{"formula": "Ca2Pd2GaSn3", "sg": "Cm", "xc": "DFT (PBEsol)", "volume [Å³/atom]": 21.5}
{"formula": "monoclinic Co2Se3", "sg": "P2_1/m", "xc": "DFT (r2SCAN)", "volume [Å³/atom]": 17.3}
{"formula": "orthorhombic Ti3VN4", "sg": "Cmmm", "case": "-1.5% biaxial strain in the (001) plane", "xc": "DFT (PBEsol)", "volume [Å³/atom]": 8.9}
{"formula": "RuNiCu5Al", "sg": "Pmm2", "case": "at 8 GPa", "xc": "DFT (PBEsol)", "volume [Å³/atom]": 11.4}
{"formula": "orthorhombic IrRu5", "sg": "Cmmm", "case": "-2% biaxial strain in the (001) plane", "xc": "PET-OMAD-S (machine-learned potential)", "volume [Å³/atom]": 13.1}
{"formula": "orthorhombic ordered ZnSe0.125Te0.875", "sg": "Pmm2", "xc": "HISS", "volume [Å³/atom]": 27.7}
{"formula": "tetragonal Pb2SnMg2Se5", "sg": "I4mm", "xc": "DFT (r2SCAN)", "volume [Å³/atom]": 26.2}
{"formula": "rhombohedral Hg3Zn4Te7", "sg": "R3m", "case": "-1.5% biaxial strain in the (0001) plane", "xc": "DFT (r2SCAN)", "volume [Å³/atom]": 30.8}